DFT results

- GaZn<sub>2</sub>Au<sub>6</sub> (C2/m, #12): r²SCAN interband ε2 (0.5 eV) 121, interband ε2 (0.75 eV) 66, interband ε2 (1 eV) 39, interband ε2 (1.25 eV) 23, interband ε2 (1.5 eV) 15, interband ε2 (2 eV) 11
- NaSbTeO<sub>6</sub> (P-31c, #163): r²SCAN electrons per atom (filled shells, Te 5p) 1.3, band centre from the valence band top (filled shells, Te 5p) -4.77 eV, electrons per atom (filled shells, O 2p) 5.0, band centre from the valence band top (filled shells, O 2p) -1.91 eV
- Nb4VMo (P-3m1): r²SCAN reflectance (450 nm) 57 %, reflectance (550 nm) 59 %, reflectance (633 nm) 61 %, reflectance (650 nm) 61 %
- SrGeV2O8 (C2/m): r²SCAN elastic constant (C46) -8.3 GPa
- ZnNi<sub>9</sub>Mn<sub>2</sub> (P4/mmm, #123): r²SCAN wavelength (dip in reflectance) 740 nm, reflectance (dip in reflectance) 57 %
- K5BaH7 (Cmcm): r²SCAN shifted to the HSE06 gap refractive index at long wavelengths 1.64, electronic permittivity 2.69, refractive index at 589 nm 1.69, birefringence at long wavelengths 0.022, birefringence at 589 nm 0.025, Abbe number 18
- Sn<sub>2</sub>Ag<sub>5</sub> (C2/c, #15), 119Sn nuclear gamma resonance (NGR) spectrum: r²SCAN isomer shift against CaSnO3 or SnO2 (Sn) 2.32 mm/s, quadrupole splitting (Sn) 0.45 mm/s, field gradient Vzz (Sn) -5.30 ×10²¹ V/m², field gradient's asymmetry (Sn) 0.39
- TiTaNbPd (F-43m): r²SCAN volume 16.5 Å³ per atom
- AlPd<sub>6</sub>V (P4/mmm, #123): r²SCAN field gradient Vzz (V) -1.73 ×10²¹ V/m², field gradient's asymmetry (V) 0.00, quadrupole coupling size (V) 2.17 MHz, highest NQR line (V) 0.465 MHz, field gradient Vzz (Al) 0.08 ×10²¹ V/m², field gradient's asymmetry (Al) 0.00
- NaW<sub>7</sub>O<sub>25</sub>P<sub>2</sub> (P1, #1): r²SCAN+U states at the Fermi level 0.076 per eV per atom
- Cu<sub>2</sub>RbICl<sub>2</sub> (P2<sub>1</sub>/m, #11): r²SCAN+rVV10 shifted to the HSE06 gap refractive index at long wavelengths 1.94, electronic permittivity 3.77, refractive index at 589 nm 2.00, birefringence at long wavelengths 0.064, birefringence at 589 nm 0.080, Abbe number 23
- RhCo<sub>3</sub>Ca<sub>6</sub>O<sub>12</sub> (P-1, #2): r²SCAN+U energy of formation -2.35 eV per atom